DFT results

Calculations on silicon dioxide in C2/m, #12 with SOGGA yield a m$_h$* (harmonic average over directions) of 1.787 mₑ, a modulus of rigidity (Hill average) of 153.0 GPa, a modulus of elasticity (Hill average) of 378.9 GPa, a Poisson's ratio (Voigt–Reuss–Hill average) of 0.238 and an aggregate compressional wave velocity V$_P$ of 10.48 km/s. Measurements on SiO2 (amorphous) find a longitudinal speed of sound of 5.9 km/s. Measurements on SiO2 (amorphous, silica glass) find a shear modulus of 31.2 GPa. Measurements on SiO2 (amorphous, vitreous) find a Young's modulus of 73 GPa (298 K) and a Poisson's ratio of 0.17 (298 K).
Calculations on RbVN$_2$ in Fd$\bar{3}$m, #227 (using the CsVN$_2$ cell parameters) with DFT-PBEsol (remark: doubtful) yield a m$_h$* (harmonic average over directions) of 0.254 mₑ.
With DFT-r2SCAN, we obtain for SrCaTi$_2$N$_4$ in P4mm, #99 a m$_h$* (harmonic average over directions) of 0.447 mₑ.
With GLLB-SC, we obtain for ilmenite-type LN in R$\bar{3}$, #148 a m$_h$* (harmonic average over directions) of 2.240 mₑ.
Calculations on CCl$_3$F$_3$Sn in C2/m, #12 with rVV10 yield a m$_h$* (harmonic average over directions) of 2.911 mₑ.
Calculations on Mo$_2$S$_2$SeTe in P3m1, #156 with rev-vdW-DF2 yield a m$_h$* (harmonic average over directions) of 1.073 mₑ.
With DFT-PBEsol, we obtain for Pb4STe3 in R-3m (+3% biaxial strain in the (0001) plane, other dimensions held) (remark: doubtful) a m$_h$* (harmonic average over directions) of 0.135 mₑ.
With DFT-PBEsol, we obtain for CdHgZn$_2$Te$_4$ in Pm, #6 ((001) plane strained biaxially by +1.2%) (remark: doubtful: the gap is so narrow that the bands may be inverted) a m$_h$* (harmonic average over directions) of 0.084 mₑ.
Calculations on C$_{12}$H$_{10}$Cl$_2$ZnN$_2$O$_4$ in P$\bar{1}$, #2 (ε_[100] = +1.5%, uniaxial) with rVV10 (remark: doubtful) yield a m$_h$* (harmonic average over directions) of 1.698 mₑ.
Calculations on platinum dinitride in Pa$\bar{3}$, #205 ((111) plane strained biaxially by -0.5%) with r2SCAN+rVV10 yield a m$_h$* (harmonic average over directions) of 0.270 mₑ, a strain energy of 0.842 meV atom⁻¹ and an average in-plane normal stress (+ tensile, − compressive) of -2.765 GPa.
Calculations on scheelite-type SrMoO4 in I41/a (at 12 GPa) with vdW-DF2 (remark: doubtful) yield a m$_h$* (harmonic average over directions) of 2.351 mₑ.
Calculations on Sb$_2$S$_7$ in P$\bar{1}$, #2 with SG4 (remark: doubtful) yield a m$_h$* (harmonic average over directions) of 2.357 mₑ.
Calculations on indium sulphide in Cc, #9 (ε_[010] = -1.5%, uniaxial) with DFT-PBEsol yield a m$_h$* (harmonic average over directions) of 0.648 mₑ, a strain energy of 0.455 meV atom⁻¹ and a uniaxial tensile stress (negative in compression) of -0.361 GPa.
Calculations on Ba$_3$SrO$_4$ in Cmmm, #65 with TPSS yield a m$_h$* (harmonic average over directions) of 0.967 mₑ.
With r2SCAN+rVV10, we obtain for SnPSe in Pnna, #52 ((001) plane strained biaxially by -2%) a m$_h$* (harmonic average over directions) of 0.558 mₑ, a strain energy of 5.823 meV atom⁻¹ and an average in-plane normal stress (+ tensile, − compressive) of -1.694 GPa.
Calculations on Mg$_2$HfGeO$_6$ in R3, #146 with DFT-PBEsol (remark: doubtful) yield a m$_h$* (harmonic average over directions) of 1.660 mₑ.
Calculations on double perovskite Ca$_2$LaNbO$_6$ (ε_[001] = +1%, uniaxial) with TASK (remark: doubtful) yield a m$_h$* (harmonic average over directions) of 3.096 mₑ.
Calculations on SnReF$_6$ in R$\bar{3}$, #148 with vdW-DF yield a m$_h$* (harmonic average over directions) of 2.641 mₑ and a maximum atom-resolved spin moment of 2.220 Bohr magnetons.
Calculations on alpha-alane (aluminium hydride) (at a pressure of 5 GPa) with DFT-PBEsol yield a m$_h$* (harmonic average over directions) of 0.896 mₑ.
With rVV10, we obtain for C$_{14}$H$_8$S$_6$ in P2$_1$/c, #14 (at a pressure of 2 GPa) a m$_h$* (harmonic average over directions) of 1.911 mₑ.
Calculations on C$_4$H$_9$N$_5$ in C2/c, #15 ((001) plane strained biaxially by -1%) with SG4 (remark: doubtful) yield a m$_h$* (harmonic average over directions) of 3.469 mₑ.
With rVV10, we obtain for C$_4$H$_8$Cl$_2$N$_8$Zn in P2$_1$/c, #14 (at a pressure of 1.5 GPa) a m$_h$* (harmonic average over directions) of 7.178 mₑ.
With rev-vdW-DF2, we obtain for stibnite antimony(III) sulfide (under biaxial strain of +1.5% in the (100) plane, other dimensions fixed) a m$_h$* (harmonic average over directions) of 0.873 mₑ, a strain energy of 3.199 meV atom⁻¹ and an average in-plane normal stress (+ tensile, − compressive) of 1.396 GPa.
Calculations on InGa$_2$Al$_3$As$_6$ in P3m1, #156 (ε_[11$\bar{2}$0] = +0.8%, uniaxial) with AK13 yield a m$_h$* (harmonic average over directions) of 0.377 mₑ.
Calculations on RbBeAs in P6$_3$/mmc, #194 with r2SCAN+D4 yield a m$_h$* (harmonic average over directions) of 0.331 mₑ.
With HSE06+D3, we obtain for carbon dioxide in P4$_2$/mnm, #136 (remark: doubtful) a m$_h$* (harmonic average over directions) of 3.473 mₑ.
With DFT-r2SCAN, we obtain for CdSnZn$_2$Te$_4$ in Ama2, #40 a m$_h$* (harmonic average over directions) of 0.409 mₑ.
Calculations on C6H4F4Br2N2 in P-1 with DFT (LDA) (remark: doubtful) yield a m$_h$* (harmonic average over directions) of 2.076 mₑ.
Calculations on Ba2CaMoO6 in C2/m with LAK (remark: doubtful) yield a m$_h$* (harmonic average over directions) of 4.191 mₑ.
With r2SCAN+rVV10, we obtain for InAl$_3$STe$_5$ in Cm, #8 a m$_h$* (harmonic average over directions) of 0.497 mₑ, a modulus of rigidity (Hill average) of 14.82 GPa, a modulus of elasticity (Hill average) of 36.71 GPa, a Poisson's ratio (Voigt–Reuss–Hill average) of 0.238 and an aggregate compressional wave velocity V$_P$ of 3.004 km/s.
Calculations on AgGaTe2 in I-42d (+0.5% biaxial strain in the (001) plane) with DFT (LDA) (remark: doubtful: the gap is so narrow that the bands may be inverted) yield a m$_h$* (harmonic average over directions) of 0.062 mₑ.
Calculations on YCuS2 in R-3m with DFT-PBEsol yield a m$_h$* (harmonic average over directions) of 0.563 mₑ.